Calculated properties

crystal, case, theory, remark, result
"aqueous-phase rupture of the Ti–N linkage in TiF₃-NHTi(OH)₃, a molecular model of surface-oxidised titanium nitride, by HF together with H₃O⁺", "1 M pre-complexed etchant, +3 explicit H2O, new metal-ligand bond forms first", ωB97M-V/SMD//B3LYP-D4, "this method missed its lab check; the metal has fewer neighbors than in many solids, so may react far more easily than its film; the metal may hold too few waters; ωB97M-V's barriers on metals are below measured ones; forms with a further bridge, which can be much lower, were left out", activation free energy at 25 °C (largest rise from the reactants or any earlier minimum) 45.8 kJ mol⁻¹; log10 of the per-bond transition state theory rate in s⁻¹ at 25 °C with 1 M preformed etchant complex 4.8
the aqueous cleavage of the Zr-O bond of ZrF3-OSi(OH)3 (a cluster model of a silicate of Zr) by H3PO4, "3 further explicit waters, etchant at 1 mol/L, an alternative to the lowest path found, a path on which the metal first binds the new group", r2SCAN-D4/SMD//B3LYP-D4, "this method missed its lab check; the metal has fewer neighbors than in many solids, so may react far more easily than its film; the metal may hold too few waters; ωB97M-V's barriers on metals are below measured ones; forms with a further bridge, which can be much lower, were left out", activation free energy at 25 °C (largest rise from the reactants or any earlier minimum) 32.7 kJ mol⁻¹
cleavage of the Ge-O bond in GeF₃-OSi(OH)₃ (a model cluster for Ge silicate) by aqueous HF, "3 additional explicit water molecules, 1 M etchant, associative pathway, not the lowest path found", ωB97M-V/C-PCM//B3LYP-D4, "this method missed its lab check; rough, as a constrained structure stands in for a saddle", activation free energy at 25 °C (largest rise from the reactants or any earlier minimum) 53.9 kJ mol⁻¹
acid hydrolysis of the Ge–Si bond in the SiGe cluster model GeH₃-SiH₃ by aqueous H₃O⁺, "1 M etchant, +3 explicit H2O, direct reaction, no adduct formed", ωB97M-V/C-PCM//B3LYP-D4, this method missed its lab check; ωB97M-V's barriers for Ge and SiGe are far above those from measured etch rates, activation free energy at 25 °C (largest rise from the reactants or any earlier minimum) 208.0 kJ mol⁻¹; log10 of the Eyring rate constant per bond (s⁻¹) at 25 °C and 1 M etchant -23.7
oxidation of the Si–Ge linkage in the SiGe model compound SiF₃–Ge(GeH₃)₃ with AcOOH in H2O, "microsolvated by 3 additional H2O, etchant at 1 M, multistep oxidative route, not the lowest identified", r2SCAN-D4/SMD//B3LYP-D4, this method missed its lab check; ωB97M-V's barriers for Ge and SiGe are far above those from measured etch rates, activation free energy at 25 °C (largest rise from the reactants or any earlier minimum) 30.9 kJ mol⁻¹
"SiF₃-CF₃ cluster (modelling a low-k film, as deposited or after a plasma) undergoing Si-C bond cleavage by HF₂⁻ in water", "3 additional explicit water molecules, 1 M etchant, associative pathway, not the lowest path found", ωB97M-V/SMD//B3LYP-D4, "this method missed its lab check; rough, as a constrained structure stands in for a saddle", activation free energy at 25 °C (largest rise from the reactants or any earlier minimum) 114.4 kJ mol⁻¹
aqueous cleavage of the Si-Si bond of SiH(OSiH3)2-SiH3 (a cluster model of silicon's native oxide) by HF2⁻ with NH4⁺, "associative route in 1 M pre-associated etchant with 3 extra explicit solvent waters, an alternative to the lowest-lying route located", ωB97M-V/SMD//B3LYP-D4, this method missed its lab check, activation free energy at 25 °C (largest rise from the reactants or any earlier minimum) 79.9 kJ mol⁻¹
the aqueous oxidation of the Si-H bond of Si(SiH3)(OH)2-H (a cluster model of silicon) by H2SO5, "3 further explicit waters, etchant at 1 mol/L, its parts already together, multistep oxidation", PBE0-D3(BJ)/SMD//B3LYP-D4, this method missed its lab check, activation free energy at 25 °C (largest rise from the reactants or any earlier minimum) 74.3 kJ mol⁻¹; log10 of the per-bond transition state theory rate in s⁻¹ at 25 °C with 1 M preformed etchant complex -0.2
reaction of H₃PO₄ with Al(OH)₂(H₂O)–AsH₂ (model compound for AlAs) that cleaves the Al–As linkage in aqueous solution, "3 added explicit waters, c(etchant) = 1 mol/L, direct no-adduct path instead of the lowest path located", r2SCAN-D4/SMD//B3LYP-D4, "this method missed its lab check; the metal has fewer neighbors than in many solids, so may react far more easily than its film; the metal may hold too few waters; ωB97M-V's barriers on metals are below measured ones", activation free energy at 25 °C (largest rise from the reactants or any earlier minimum) 34.2 kJ mol⁻¹
"aqueous HF/H₃O⁺ cleavage of the Ge–Ge bond in GeH(GeH₃)₂–GeH₃, a cluster model for germanium", "3 extra explicit water molecules, etchant 1 M with components pre-complexed, dissociative route", PBE0-D3(BJ)/SMD//B3LYP-D4, this method missed its lab check; ωB97M-V's barriers for Ge and SiGe are far above those from measured etch rates, activation free energy at 25 °C (largest rise from the reactants or any earlier minimum) 170.5 kJ mol⁻¹; log10 of the per-bond transition state theory rate in s⁻¹ at 25 °C with 1 M preformed etchant complex -17.1
wet chemical oxidation of the Ge-Si bond in SiGe (cluster model GeH₂(SiH₃)-SiH₃) by aqueous H₂O₂, "cluster-continuum, 1 added explicit waters, etchant at 1 M, stepwise oxidative path", DLPNO-CCSD(T)/CBS//B3LYP-D4 plus ωB97M-V/SMD solvation, this method missed its lab check; ωB97M-V's barriers for Ge and SiGe are far above those from measured etch rates, activation free energy at 25 °C (largest rise from the reactants or any earlier minimum) 151.7 kJ mol⁻¹; log10 of the Eyring rate constant per bond (s⁻¹) at 25 °C and 1 M etchant -13.8
"aqueous cleavage of the Si-Si bond of SiF-Si at a corner of a ten-atom cage cut from silicon and capped with H, as on a (111) face (a cluster model of silicon) by acid hydrolysis with H3O⁺", "1 M etchant, 3 more waters treated explicitly, associative channel", LC-ωPBE-D3(BJ)/SMD//B3LYP-D4, "this method missed its lab check; rough, as its top isn't a saddle; a lower path may exist; probably too high, as the hydronium must stay beside the bond", activation free energy at 25 °C (largest rise from the reactants or any earlier minimum) 185.9 kJ mol⁻¹; log10 of the Eyring rate constant per bond (s⁻¹) at 25 °C and 1 M etchant -19.8
HF₂⁻ attack on an YF₂(H₂O)-OY(OH)₂(H₂O) cluster representing Y₂O₃ with Y–O bond rupture in aqueous medium, "3 additional explicit water molecules, 1 M etchant, pathway in which the metal first binds the incoming group", LC-ωPBE-D3(BJ)/SMD//B3LYP-D4, "this method missed its lab check; another path, with a much lower barrier, may be taken instead; the metal has fewer neighbors than in many solids, so may react far more easily than its film; the metal may hold too few waters; ωB97M-V's barriers on metals are below measured ones; forms with a further bridge, which can be much lower, were left out", activation free energy at 25 °C (largest rise from the reactants or any earlier minimum) 30.3 kJ mol⁻¹; log10 of the Eyring rate constant per bond (s⁻¹) at 25 °C and 1 M etchant 7.5
HF₂⁻ attack on a SiF₃-OSi(OH)₃ cluster representing SiO₂ with Si–O bond rupture in aqueous medium, "with 1 more explicit water and 1 M etchant, adduct-forming associative path", DLPNO-CCSD(T)/CBS//B3LYP-D4 plus ωB97M-V/SMD solvation, this method missed its lab check; with so few waters the barrier may be far off, activation free energy at 25 °C (largest rise from the reactants or any earlier minimum) 41.3 kJ mol⁻¹; log10 of the Eyring rate constant per bond (s⁻¹) at 25 °C and 1 M etchant 5.5
Ge-Ge bond cleavage by F⁻ in the germanium cluster model Ge(GeH₃)(OH)₂-GeH₃ in water, "6 added explicit waters, c(etchant) = 1 mol/L, direct no-adduct path instead of the lowest path located", r2SCAN-D4/SMD//B3LYP-D4, this method missed its lab check; ωB97M-V's barriers for Ge and SiGe are far above those from measured etch rates, activation free energy at 25 °C (largest rise from the reactants or any earlier minimum) 102.2 kJ mol⁻¹
aqueous Ge-O scission with F⁻ as the etching species (Ge(OH)₃-OGe(OH)₃ cluster for GeO₂), "1 M etchant, 2 more waters treated explicitly, associative channel", LC-ωPBE-D3(BJ)/SMD//B3LYP-D4, this method missed its lab check, activation free energy at 25 °C (largest rise from the reactants or any earlier minimum) 57.4 kJ mol⁻¹; log10 of the Eyring rate constant per bond (s⁻¹) at 25 °C and 1 M etchant 2.7